Crystal & Space group & Case & Theory & Result \\
\hline
tetragonal tin(II) oxide & - & temperature: 900, bands: hse06, carriers: electrons, doping: 19 & AMSET without the carriers' screening of phonons (r2SCAN's bands fitted to HSE06's, with spin-orbit coupling) & AMSET electron drift mobility at T = 900 K 21 cm²/Vs; electron mobility μ$_{e}$ at 900 K along the second-highest-mobility axis (AMSET) 24 cm²/Vs; fraction of electron scattering due to polar phonons in the pure crystal at 900 K 96 %; Fröhlich scattering rate for electrons in the pristine material at 900 K 248.4 per ps; μ$_{n}$ from AMSET at 900 K and 10¹⁹ electrons/cm³ 20 cm²/Vs; electrical conductivity at an electron concentration of 10¹⁹ cm⁻³ and 900 K (AMSET) 33 S/cm \\
schafarzikite-type MgSb$_{2}$O$_{4}$ & - & temperature: 900, bands: hse06, carriers: electrons, doping: 19 & AMSET without the carriers' screening of phonons (r2SCAN's bands fitted to HSE06's, with spin-orbit coupling) & AMSET electron drift mobility at T = 900 K 2 cm²/Vs; electron mobility μ$_{e}$ at 900 K along the second-highest-mobility axis (AMSET) 1 cm²/Vs; fraction of electron scattering due to polar phonons in the pure crystal at 900 K 94 %; Fröhlich scattering rate for electrons in the pristine material at 900 K 671.2 per ps; μ$_{n}$ from AMSET at 900 K and 10¹⁹ electrons/cm³ 2 cm²/Vs; electrical conductivity at an electron concentration of 10¹⁹ cm⁻³ and 900 K (AMSET) 3 S/cm \\
Ag2AuGe5P6 & I-42m & temperature: 900, bands: hse06, carriers: electrons, doping: 19 & AMSET without the carriers' screening of phonons (r2SCAN's bands fitted to HSE06's, with spin-orbit coupling) & AMSET electron drift mobility at T = 900 K 193 cm²/Vs; electron mobility μ$_{e}$ at 900 K along the second-highest-mobility axis (AMSET) 191 cm²/Vs; fraction of electron scattering due to polar phonons in the pure crystal at 900 K 90 %; Fröhlich scattering rate for electrons in the pristine material at 900 K 27.4 per ps; μ$_{n}$ from AMSET at 900 K and 10¹⁹ electrons/cm³ 148 cm²/Vs; electrical conductivity at an electron concentration of 10¹⁹ cm⁻³ and 900 K (AMSET) 239 S/cm \\
silver zinc oxide (Ag$_{2}$ZnO$_{2}$) & P4$_{1}$2$_{1}$2 & temperature: 900, bands: hse06, carriers: electrons, doping: 19 & AMSET without the carriers' screening of phonons (r2SCAN's bands fitted to HSE06's, with spin-orbit coupling) & AMSET electron drift mobility at T = 900 K 17 cm²/Vs; electron mobility μ$_{e}$ at 900 K along the second-highest-mobility axis (AMSET) 14 cm²/Vs; fraction of electron scattering due to polar phonons in the pure crystal at 900 K 97 %; Fröhlich scattering rate for electrons in the pristine material at 900 K 192.4 per ps; μ$_{n}$ from AMSET at 900 K and 10¹⁹ electrons/cm³ 15 cm²/Vs; electrical conductivity at an electron concentration of 10¹⁹ cm⁻³ and 900 K (AMSET) 24 S/cm \\
thallium copper hafnium sulfide (TlCuHfS$_{3}$) & P2$_{1}$/m & temperature: 900, bands: hse06, carriers: electrons, doping: 19 & AMSET without the carriers' screening of phonons (r2SCAN's bands fitted to HSE06's, with spin-orbit coupling) & AMSET electron drift mobility at T = 900 K 2 cm²/Vs; electron mobility μ$_{e}$ at 900 K along the second-highest-mobility axis (AMSET) 0.0 cm²/Vs; fraction of electron scattering due to polar phonons in the pure crystal at 900 K 97 %; Fröhlich scattering rate for electrons in the pristine material at 900 K 636.7 per ps; μ$_{n}$ from AMSET at 900 K and 10¹⁹ electrons/cm³ 2 cm²/Vs; electrical conductivity at an electron concentration of 10¹⁹ cm⁻³ and 900 K (AMSET) 4 S/cm \\
sodium copper oxide (NaCu$_{3}$O$_{2}$) & Ibam & temperature: 900, bands: hse06, carriers: electrons, doping: 19 & AMSET without the carriers' screening of phonons (r2SCAN's bands fitted to HSE06's, with spin-orbit coupling) & AMSET electron drift mobility at T = 900 K 4 cm²/Vs; electron mobility μ$_{e}$ at 900 K along the second-highest-mobility axis (AMSET) 4 cm²/Vs; fraction of electron scattering due to polar phonons in the pure crystal at 900 K 94 %; Fröhlich scattering rate for electrons in the pristine material at 900 K 347.1 per ps; μ$_{n}$ from AMSET at 900 K and 10¹⁹ electrons/cm³ 4 cm²/Vs; electrical conductivity at an electron concentration of 10¹⁹ cm⁻³ and 900 K (AMSET) 6 S/cm \\
CdSb$_{2}$I$_{2}$ & R$\bar{3}$m & temperature: 900, bands: hse06, carriers: electrons, doping: 19 & AMSET without the carriers' screening of phonons (r2SCAN's bands fitted to HSE06's, with spin-orbit coupling) & AMSET electron drift mobility at T = 900 K 15 cm²/Vs; electron mobility μ$_{e}$ at 900 K along the second-highest-mobility axis (AMSET) 20 cm²/Vs; fraction of electron scattering due to polar phonons in the pure crystal at 900 K 85 %; Fröhlich scattering rate for electrons in the pristine material at 900 K 201.1 per ps; μ$_{n}$ from AMSET at 900 K and 10¹⁹ electrons/cm³ 13 cm²/Vs; electrical conductivity at an electron concentration of 10¹⁹ cm⁻³ and 900 K (AMSET) 22 S/cm \\
Sn$_{9}$Ag$_{6}$GeP$_{12}$ & I$\bar{4}$ & temperature: 900, bands: hse06, carriers: electrons, doping: 19 & AMSET without the carriers' screening of phonons (r2SCAN's bands fitted to HSE06's, with spin-orbit coupling) & AMSET electron drift mobility at T = 900 K 90 cm²/Vs; electron mobility μ$_{e}$ at 900 K along the second-highest-mobility axis (AMSET) 83 cm²/Vs; fraction of electron scattering due to polar phonons in the pure crystal at 900 K 95 %; Fröhlich scattering rate for electrons in the pristine material at 900 K 53.2 per ps; μ$_{n}$ from AMSET at 900 K and 10¹⁹ electrons/cm³ 75 cm²/Vs; electrical conductivity at an electron concentration of 10¹⁹ cm⁻³ and 900 K (AMSET) 121 S/cm \\
gallium rhodium oxide (GaRh$_{3}$O$_{6}$) & R3 & temperature: 900, bands: hse06, carriers: electrons, doping: 19 & AMSET without the carriers' screening of phonons (r2SCAN's bands fitted to HSE06's, with spin-orbit coupling) & AMSET electron drift mobility at T = 900 K 3 cm²/Vs; electron mobility μ$_{e}$ at 900 K along the second-highest-mobility axis (AMSET) 3 cm²/Vs; fraction of electron scattering due to polar phonons in the pure crystal at 900 K 70 %; Fröhlich scattering rate for electrons in the pristine material at 900 K 164.0 per ps; μ$_{n}$ from AMSET at 900 K and 10¹⁹ electrons/cm³ 3 cm²/Vs; electrical conductivity at an electron concentration of 10¹⁹ cm⁻³ and 900 K (AMSET) 4 S/cm \\
β-silver gallate & - & - & AMSET without the carriers' screening of phonons (r2SCAN's bands fitted to HSE06's, with spin-orbit coupling) & AMSET electron drift mobility at T = 900 K 18 cm²/Vs; (S²σ)_max (n-type, T = 900 K, AMSET) 3.1 μW/(cm K²); AMSET-predicted Seebeck coefficient α at 900 K for 10¹⁹ cm⁻³ electron doping -276 uV/K; maximum n-type thermoelectric figure of merit at 900 K for an assumed κ$_{L}$ 0.23; electron mobility μ$_{e}$ at 900 K along the second-highest-mobility axis (AMSET) 18 cm²/Vs; Fröhlich scattering rate for electrons in the pristine material at 900 K 307.3 per ps \\
cubic scandium sesquioxide & Ia$\bar{3}$ & temperature: 900, bands: hse06, carriers: electrons, doping: 19 & AMSET without the carriers' screening of phonons (r2SCAN's bands fitted to HSE06's, with spin-orbit coupling) & AMSET electron drift mobility at T = 900 K 4 cm²/Vs; electron mobility μ$_{e}$ at 900 K along the second-highest-mobility axis (AMSET) 4 cm²/Vs; fraction of electron scattering due to polar phonons in the pure crystal at 900 K 100 %; Fröhlich scattering rate for electrons in the pristine material at 900 K 322.7 per ps; μ$_{n}$ from AMSET at 900 K and 10¹⁹ electrons/cm³ 4 cm²/Vs; electrical conductivity at an electron concentration of 10¹⁹ cm⁻³ and 900 K (AMSET) 7 S/cm \\
B8 magnesium telluride & - & - & AMSET without the carriers' screening of phonons (r2SCAN's bands fitted to HSE06's, with spin-orbit coupling) & AMSET electron drift mobility at T = 900 K 26 cm²/Vs; (S²σ)_max (n-type, T = 900 K, AMSET) 10.1 μW/(cm K²); AMSET-predicted Seebeck coefficient α at 900 K for 10¹⁹ cm⁻³ electron doping -337 uV/K; maximum n-type thermoelectric figure of merit at 900 K for an assumed κ$_{L}$ 0.57; electron mobility μ$_{e}$ at 900 K along the second-highest-mobility axis (AMSET) 23 cm²/Vs; Fröhlich scattering rate for electrons in the pristine material at 900 K 224.1 per ps \\
SnGeSeS & Pmc2$_{1}$ & - & AMSET without the carriers' screening of phonons (r2SCAN's bands fitted to HSE06's, with spin-orbit coupling) & AMSET electron drift mobility at T = 900 K 20 cm²/Vs; (S²σ)_max (n-type, T = 900 K, AMSET) 21.2 μW/(cm K²); AMSET-predicted Seebeck coefficient α at 900 K for 10¹⁹ cm⁻³ electron doping -407 uV/K; maximum n-type thermoelectric figure of merit at 900 K for an assumed κ$_{L}$ 0.85; electron mobility μ$_{e}$ at 900 K along the second-highest-mobility axis (AMSET) 21 cm²/Vs; Fröhlich scattering rate for electrons in the pristine material at 900 K 169.3 per ps \\
UBiBaKO$_{7}$ & P2$_{1}$/m & - & AMSET without the carriers' screening of phonons (r2SCAN's bands fitted to HSE06's, with spin-orbit coupling) & AMSET electron drift mobility at T = 900 K 1 cm²/Vs; (S²σ)_max (n-type, T = 900 K, AMSET) 0.7 μW/(cm K²); AMSET-predicted Seebeck coefficient α at 900 K for 10¹⁹ cm⁻³ electron doping -425 uV/K; maximum n-type thermoelectric figure of merit at 900 K for an assumed κ$_{L}$ 0.06; electron mobility μ$_{e}$ at 900 K along the second-highest-mobility axis (AMSET) 1 cm²/Vs; Fröhlich scattering rate for electrons in the pristine material at 900 K 1136.0 per ps \\
copper titanium selenide (Cu$_{4}$TiSe$_{4}$) & R3m & temperature: 900, bands: hse06, carriers: electrons, doping: 19 & AMSET without the carriers' screening of phonons (r2SCAN's bands fitted to HSE06's, with spin-orbit coupling) & AMSET electron drift mobility at T = 900 K 109 cm²/Vs; electron mobility μ$_{e}$ at 900 K along the second-highest-mobility axis (AMSET) 94 cm²/Vs; fraction of electron scattering due to polar phonons in the pure crystal at 900 K 93 %; Fröhlich scattering rate for electrons in the pristine material at 900 K 46.9 per ps; μ$_{n}$ from AMSET at 900 K and 10¹⁹ electrons/cm³ 88 cm²/Vs; electrical conductivity at an electron concentration of 10¹⁹ cm⁻³ and 900 K (AMSET) 141 S/cm \\
silicon ditelluride & P2$_{1}$/c & temperature: 900, bands: hse06, carriers: electrons, doping: 19 & AMSET without the carriers' screening of phonons (r2SCAN's bands fitted to HSE06's, with spin-orbit coupling) & AMSET electron drift mobility at T = 900 K 21 cm²/Vs; electron mobility μ$_{e}$ at 900 K along the second-highest-mobility axis (AMSET) 16 cm²/Vs; fraction of electron scattering due to polar phonons in the pure crystal at 900 K 83 %; Fröhlich scattering rate for electrons in the pristine material at 900 K 96.3 per ps; μ$_{n}$ from AMSET at 900 K and 10¹⁹ electrons/cm³ 16 cm²/Vs; electrical conductivity at an electron concentration of 10¹⁹ cm⁻³ and 900 K (AMSET) 26 S/cm \\
molybdic anhydride & R$\bar{3}$ & temperature: 900, bands: hse06, carriers: electrons, doping: 19 & AMSET without the carriers' screening of phonons (r2SCAN's bands fitted to HSE06's, with spin-orbit coupling) & AMSET electron drift mobility at T = 900 K 2 cm²/Vs; electron mobility μ$_{e}$ at 900 K along the second-highest-mobility axis (AMSET) 2 cm²/Vs; fraction of electron scattering due to polar phonons in the pure crystal at 900 K 89 %; Fröhlich scattering rate for electrons in the pristine material at 900 K 435.2 per ps; μ$_{n}$ from AMSET at 900 K and 10¹⁹ electrons/cm³ 2 cm²/Vs; electrical conductivity at an electron concentration of 10¹⁹ cm⁻³ and 900 K (AMSET) 3 S/cm \\
TlScSe2 & R-3m & temperature: 900, carriers: electrons, doping: 19 & AMSET, without screening, in r2SCAN with spin-orbit coupling & AMSET electron drift mobility at T = 900 K 2 cm²/Vs; AMSET-predicted Seebeck coefficient α at 900 K for 10¹⁹ cm⁻³ electron doping -586 uV/K; (S²σ)_max (n-type, T = 900 K, AMSET) 12.4 μW/(cm K²) \\
actinium arsenide (AcAs) & Fm$\bar{3}$m & temperature: 900, bands: hse06, carriers: electrons, doping: 19 & AMSET without the carriers' screening of phonons (r2SCAN's bands fitted to HSE06's, with spin-orbit coupling) & AMSET electron drift mobility at T = 900 K 44 cm²/Vs; electron mobility μ$_{e}$ at 900 K along the second-highest-mobility axis (AMSET) 44 cm²/Vs; fraction of electron scattering due to polar phonons in the pure crystal at 900 K 96 %; Fröhlich scattering rate for electrons in the pristine material at 900 K 168.6 per ps; μ$_{n}$ from AMSET at 900 K and 10¹⁹ electrons/cm³ 44 cm²/Vs; electrical conductivity at an electron concentration of 10¹⁹ cm⁻³ and 900 K (AMSET) 141 S/cm \\
ZnCuYAsP & P3m1 & temperature: 900, bands: hse06, carriers: electrons, doping: 19 & AMSET without the carriers' screening of phonons (r2SCAN's bands fitted to HSE06's, with spin-orbit coupling) & AMSET electron drift mobility at T = 900 K 36 cm²/Vs; electron mobility μ$_{e}$ at 900 K along the second-highest-mobility axis (AMSET) 43 cm²/Vs; fraction of electron scattering due to polar phonons in the pure crystal at 900 K 86 %; Fröhlich scattering rate for electrons in the pristine material at 900 K 91.9 per ps; μ$_{n}$ from AMSET at 900 K and 10¹⁹ electrons/cm³ 34 cm²/Vs; electrical conductivity at an electron concentration of 10¹⁹ cm⁻³ and 900 K (AMSET) 112 S/cm \\
Bi$_{6}$TeO$_{12}$ & R$\bar{3}$ & temperature: 900, bands: hse06, carriers: electrons, doping: 19 & AMSET without the carriers' screening of phonons (r2SCAN's bands fitted to HSE06's, with spin-orbit coupling) & AMSET electron drift mobility at T = 900 K 1 cm²/Vs; electron mobility μ$_{e}$ at 900 K along the second-highest-mobility axis (AMSET) 1 cm²/Vs; fraction of electron scattering due to polar phonons in the pure crystal at 900 K 94 %; Fröhlich scattering rate for electrons in the pristine material at 900 K 808.9 per ps; μ$_{n}$ from AMSET at 900 K and 10¹⁹ electrons/cm³ 1 cm²/Vs; electrical conductivity at an electron concentration of 10¹⁹ cm⁻³ and 900 K (AMSET) 2 S/cm \\
Ba2SrC4N2 & P21/c & temperature: 900, bands: hse06, carriers: electrons, doping: 19 & AMSET without the carriers' screening of phonons (r2SCAN's bands fitted to HSE06's, with spin-orbit coupling) & AMSET electron drift mobility at T = 900 K 2 cm²/Vs; electron mobility μ$_{e}$ at 900 K along the second-highest-mobility axis (AMSET) 2 cm²/Vs; fraction of electron scattering due to polar phonons in the pure crystal at 900 K 98 %; Fröhlich scattering rate for electrons in the pristine material at 900 K 860.8 per ps; μ$_{n}$ from AMSET at 900 K and 10¹⁹ electrons/cm³ 2 cm²/Vs; electrical conductivity at an electron concentration of 10¹⁹ cm⁻³ and 900 K (AMSET) 3 S/cm \\
Ba3C4N2 & P21/c & temperature: 900, bands: hse06, carriers: electrons, doping: 19 & AMSET without the carriers' screening of phonons (r2SCAN's bands fitted to HSE06's, with spin-orbit coupling) & AMSET electron drift mobility at T = 900 K 1 cm²/Vs; electron mobility μ$_{e}$ at 900 K along the second-highest-mobility axis (AMSET) 1 cm²/Vs; fraction of electron scattering due to polar phonons in the pure crystal at 900 K 97 %; Fröhlich scattering rate for electrons in the pristine material at 900 K 1386.8 per ps; μ$_{n}$ from AMSET at 900 K and 10¹⁹ electrons/cm³ 1 cm²/Vs; electrical conductivity at an electron concentration of 10¹⁹ cm⁻³ and 900 K (AMSET) 1 S/cm \\